Calculated properties

infinite-layer CaCuO2 by PBEsol+DMFT => largest screened d-shell local moment in the paramagnetic phase 0.230 Bohr magnetons, largest instantaneous d-shell moment m_inst 0.790 Bohr magnetons, m*/m_band 2.048
MoVS4 (P2/m, #10) by PBEsol+DMFT => largest screened d-shell local moment in the paramagnetic phase 0.340 Bohr magnetons, largest instantaneous d-shell moment m_inst 1.856 Bohr magnetons, m*/m_band 1.270
ScTiCu4Al2 (P4/mmm) by PBEsol+DMFT => largest screened d-shell local moment in the paramagnetic phase 0.054 Bohr magnetons, largest instantaneous d-shell moment m_inst 1.645 Bohr magnetons, m*/m_band 1.063
V6CN2 (P312, #149), cell parameters taken from Ta6CN2 by PBEsol+DMFT => largest screened d-shell local moment in the paramagnetic phase 0.335 Bohr magnetons, largest instantaneous d-shell moment m_inst 1.962 Bohr magnetons, m*/m_band 1.489
MgCuO2 (Cmme, #67), [010] axis strained uniaxially by +1.5% by PBEsol+DMFT => largest screened d-shell local moment in the paramagnetic phase 0.877 Bohr magnetons, largest instantaneous d-shell moment m_inst 0.942 Bohr magnetons
CoNi5 (P4/mmm, #123), [110] axis strained uniaxially by +0.8% by PBEsol+DMFT => largest screened d-shell local moment in the paramagnetic phase 1.167 Bohr magnetons, largest instantaneous d-shell moment m_inst 1.725 Bohr magnetons, m*/m_band 2.420
TiAg (Pmma, #51) by PBEsol+DMFT => largest screened d-shell local moment in the paramagnetic phase 0.660 Bohr magnetons, largest instantaneous d-shell moment m_inst 1.794 Bohr magnetons, m*/m_band 1.635
BaRh3B2 (P6/mmm, #191) by PBEsol+DMFT => largest screened d-shell local moment in the paramagnetic phase 0.009 Bohr magnetons, largest instantaneous d-shell moment m_inst 1.186 Bohr magnetons, m*/m_band 1.066
Ta5Mo3 (Im-3m, #229) by PBEsol+DMFT => largest screened d-shell local moment in the paramagnetic phase 0.092 Bohr magnetons, largest instantaneous d-shell moment m_inst 1.738 Bohr magnetons, m*/m_band 1.047
Ruddlesden-Popper Sr3Fe2O6 (I4/mmm), +3% shear strain between [001] and [110] by PBEsol+DMFT (remark: not the ground state) => largest screened d-shell local moment in the paramagnetic phase 4.626 Bohr magnetons, largest instantaneous d-shell moment m_inst 4.661 Bohr magnetons
CaInMnF6 (P312) by PBEsol+DMFT => largest screened d-shell local moment in the paramagnetic phase 4.809 Bohr magnetons, largest instantaneous d-shell moment m_inst 4.828 Bohr magnetons
Heusler Co2MnTi (Fm-3m, #225) by PBEsol+DMFT => largest screened d-shell local moment in the paramagnetic phase 3.522 Bohr magnetons, largest instantaneous d-shell moment m_inst 3.682 Bohr magnetons
FeC4O4 (Ibam, #72), cell parameters taken from RuC4O4 by PBEsol+DMFT => largest screened d-shell local moment in the paramagnetic phase 0.055 Bohr magnetons, largest instantaneous d-shell moment m_inst 1.511 Bohr magnetons
CaMnSn (P4/nmm, #129) by PBEsol+DMFT => largest screened d-shell local moment in the paramagnetic phase 4.645 Bohr magnetons, largest instantaneous d-shell moment m_inst 4.688 Bohr magnetons
YHfRu2 (P4/mmm, #123) by PBEsol+DMFT => largest screened d-shell local moment in the paramagnetic phase 0.046 Bohr magnetons, largest instantaneous d-shell moment m_inst 1.445 Bohr magnetons, m*/m_band 1.084
Ir4NiSi2 (R-3m, #166) by PBEsol+DMFT => largest screened d-shell local moment in the paramagnetic phase 0.208 Bohr magnetons, largest instantaneous d-shell moment m_inst 1.043 Bohr magnetons, m*/m_band 1.242